First-principles data

B3LYP-D4/C-PCM with no outer waters run on [In(C6H4O2)(H2O)4]+ in water, octahedral, singlet, ligand bound by 2 phenolic O; ligand, in any protonation state: catecholate finished: r(O–H) for the most positive H = 0.974 angstrom, ZPE = 484.4 kJ/mol, CN(In) = 6
B3LYP-D4/C-PCM with no outer waters run on aqueous [Fe(S2O3)(H2O)5]⁺, octahedral, sextet, ligand bound by 1 S; ligand, in any protonation state: thiosulfate finished: r(O–H) for the most positive H = 0.973 angstrom, ZPE = 368.5 kJ/mol, CN(Fe) = 6
B3LYP-D4/C-PCM with no outer waters run on [Cu(NH2OH)2(H2O)]+ in water, T-shaped, singlet, ligand bound by 2 amine N, protonated at O on N ×2; ligand, in any protonation state: hydroxylamine finished: r(O–H) for the most positive H = 0.971 angstrom, ZPE = 287.6 kJ/mol, CN(Cu) = 3
B3LYP-D4/C-PCM with no outer waters run on aqueous [In(NH3)2(H2O)4]³⁺, octahedral, singlet finished: r(O–H) for the most positive H = 0.973 angstrom, ZPE = 460.8 kJ/mol, CN(In) = 6
B3LYP-D4/C-PCM with no outer waters run on [CrO2Cl2(OH)]- in aqueous media, singlet trigonal-bipyramidal complex finished: r(O–H) for the most positive H = 0.972 angstrom, ZPE = 58.1 kJ/mol, CN(Cr) = 5
B3LYP-D4/C-PCM with no outer waters run on aqueous [FeCl2(H2O)4]⁺, octahedral, sextet finished: r(O–H) for the most positive H = 0.973 angstrom, ZPE = 266.9 kJ/mol, CN(Fe) = 6
B3LYP-D4/C-PCM with no outer waters run on [HfCl3(OH)3]²⁻(aq), singlet state, octahedral geometry finished: r(O–H) for the most positive H = 0.967 angstrom, ZPE = 103.1 kJ/mol, CN(Hf) = 6
B3LYP-D4/C-PCM with no outer waters run on [As(C2H4NO2)(OH)5]- in aqueous media, octahedral, singlet, ligand bound by 1 amine N; ligand, in any protonation state: glycinate finished: r(O–H) for the most positive H = 0.970 angstrom, ZPE = 369.6 kJ/mol, CN(As) = 6
B3LYP-D4/C-PCM with no outer waters run on [HfCl(H2O)7]³⁺(aq), eight-coordinate dodecahedral, singlet spin state finished: r(O–H) for the most positive H = 0.972 angstrom, ZPE = 467.3 kJ/mol, CN(Hf) = 8
B3LYP-D4/C-PCM with no outer waters run on aqueous [ZnCl(OH)(H2O)2], distorted tetrahedral, singlet finished: r(O–H) for the most positive H = 0.972 angstrom, ZPE = 161.8 kJ/mol, CN(Zn) = 4
B3LYP-D4/C-PCM with no outer waters run on aqueous [TaO(OH)5]²⁻, octahedral, singlet finished: r(O–H) for the most positive H = 0.968 angstrom, ZPE = 170.6 kJ/mol, CN(Ta) = 6
B3LYP-D4/C-PCM with no outer waters run on Ga(NO2)(H2O)5²⁺ (aq), octahedral, singlet, ligand bound by 1 O; ligand, in any protonation state: nitrite finished: r(O–H) for the most positive H = 0.974 angstrom, ZPE = 359.9 kJ/mol, CN(Ga) = 6
B3LYP-D4/C-PCM with no outer waters run on [Ru(C3H4N2)(OH)(H2O)4]+ in water, octahedral, singlet, ligand bound by 1 ring N, protonated at ring N; ligand, in any protonation state: imidazole finished: r(O–H) for the most positive H = 0.971 angstrom, ZPE = 488.7 kJ/mol, CN(Ru) = 6
B3LYP-D4/C-PCM with no outer waters run on [Mg(C5H7O2)(H2O)4]+ in water, octahedral, singlet, ligand bound by 2 carbonyl O; ligand, in any protonation state: acetylacetonate finished: r(O–H) for the most positive H = 0.970 angstrom, ZPE = 546.9 kJ/mol, CN(Mg) = 6
B3LYP-D4/C-PCM with no outer waters run on aqueous [TeO(OH)2(H2O)] complex, seesaw, S = 0 finished: r(O–H) for the most positive H = 0.972 angstrom, ZPE = 134.7 kJ/mol, CN(Te) = 4
B3LYP-D4/C-PCM with no outer waters run on [Cu(C3H2O4)(OH)]²⁻(aq), T-shaped, singlet, ligand bound by 2 carboxyl O; ligand, in any protonation state: malonate finished: r(O–H) for the most positive H = 0.967 angstrom, ZPE = 171.5 kJ/mol, CN(Cu) = 3
B3LYP-D4/C-PCM with no outer waters run on aqueous [Cu(C2H8N2)(OH)] complex, distorted T-shaped, singlet, ligand bound by 2 amine N; ligand, in any protonation state: ethylenediamine finished: r(O–H) for the most positive H = 0.967 angstrom, ZPE = 329.4 kJ/mol, CN(Cu) = 3
B3LYP-D4/C-PCM with no outer waters run on aqueous [Ta(HCO3)(OH)4(H2O)] complex, distorted octahedral, singlet, ligand bound by 1 O, protonated at O; ligand, in any protonation state: carbonate finished: r(O–H) for the most positive H = 0.972 angstrom, ZPE = 274.3 kJ/mol, CN(Ta) = 6
B3LYP-D4/C-PCM with no outer waters run on C4H4O5(2−) (solvent: water), singlet, protonated at alcohol O; ligand, in any protonation state: L-malate finished: r(O–H) for the most positive H = 0.980 angstrom, ZPE = 221.4 kJ/mol
B3LYP-D4/C-PCM with no outer waters run on Zn(NH3)3(H2O)3²⁺ (aq), distorted octahedral coordination, spin singlet finished: r(O–H) for the most positive H = 0.970 angstrom, ZPE = 487.3 kJ/mol, CN(Zn) = 6
B3LYP-D4/C-PCM with no outer waters run on [Mn(NH3)(OH)(H2O)4]+ in water, geometry: octahedral, multiplicity: 6 finished: r(O–H) for the most positive H = 0.971 angstrom, ZPE = 376.8 kJ/mol, CN(Mn) = 6
B3LYP-D4/C-PCM with no outer waters run on [Rh(OH)2(H2O)4]+ in water, singlet state, octahedral geometry finished: r(O–H) for the most positive H = 0.975 angstrom, ZPE = 337.0 kJ/mol, CN(Rh) = 6
B3LYP-D4/C-PCM with no outer waters run on aqueous [Ge(OH)5]⁻, trigonal bipyramidal, singlet finished: r(O–H) for the most positive H = 0.970 angstrom, ZPE = 178.2 kJ/mol, harmonic wavenumber of the symmetric Ge–ligand stretch = 607 cm-1, CN(Ge) = 5
B3LYP-D4/C-PCM with no outer waters run on aqueous [Hf(C3H2O4)2(H2O)3] complex, distorted pentagonal bipyramidal, singlet, ligand bound by 4 carboxyl O; ligand, in any protonation state: malonate finished: r(O–H) for the most positive H = 0.972 angstrom, ZPE = 478.7 kJ/mol, CN(Hf) = 7